We ran PET-OMat-S (machine-learned potential) on a neutral Sn vacancy in BaAu2SnSb (I-4m2) (25-atom cell, from the pure elements) and found that its defect formation enthalpy ΔH_f is 0.6 eV.

We ran HSE on a neutral Sb interstitial in SrPdSb (P63/mmc) (24-atom cell, from the pure elements) (remark: doubtful: it includes the strain energy of another functional's geometry) and found that its defect formation enthalpy ΔH_f is 0.5 eV.

We ran PET-OMat-S (machine-learned potential) on a neutral Mg vacancy (site 3 of 4) in Mg7CuO8 (P4/mmm) (32-atom cell, from the pure elements) and found that its defect formation enthalpy ΔH_f is 6.5 eV.

We ran AM05 on a neutral Zr-on-Rh antisite in ZrRhAs (F-43m) (24-atom cell, from the pure elements) (remark: doubtful: it includes the strain energy of another functional's geometry) and found that its defect formation enthalpy ΔH_f is 5.8 eV.

When a neutral Ti vacancy in TiPdZn2 (F-43m) (32-atom cell, from the pure elements) is calculated with r²SCAN, the defect formation enthalpy ΔH_f is 0.9 eV.

When the point defect Se_S^{×} in Al2S2Se (I41md) (40-atom cell, from the pure elements) is calculated with r²SCAN, the defect formation enthalpy ΔH_f is 0.5 eV.

When the point defect Vac_U^{×} in UV2 (Fd-3m) (24-atom cell, V-rich) is calculated with GGA-PBEsol, the defect formation enthalpy ΔH_f is 5.0 eV.

We ran r²SCAN+rVV10 on the point defect N_i^{×} in PdCu3 (P63/mmc) (24-atom cell, Pd-rich) (remark: doubtful) and found that its defect formation enthalpy ΔH_f is 1.3 eV.

When the point defect V_Ti^{×} in ZnTiF6 (P-31c) (48-atom cell, from the pure elements) is calculated with HSE (remark: doubtful: it includes the strain energy of another functional's geometry), the defect formation enthalpy ΔH_f is 22.0 eV.

We ran r²SCAN on a neutral Ir vacancy (site 3 of 3) in La2Ir4AsP3 (P-4m2) (30-atom cell, from the pure elements) and found that its defect formation enthalpy ΔH_f is 1.3 eV.

When a neutral W vacancy in WPt6Zn (P4/mmm) (32-atom cell, from the pure elements) is calculated with r²SCAN, the defect formation enthalpy ΔH_f is 0.7 eV.

When the point defect S_i^{×} in ordered Hf0.75Zr0.25S1.75Te0.25 (Pm) (24-atom cell, from the pure elements) is calculated with LDA (remark: doubtful: it includes the strain energy of another functional's geometry), the defect formation enthalpy ΔH_f is 0.1 eV.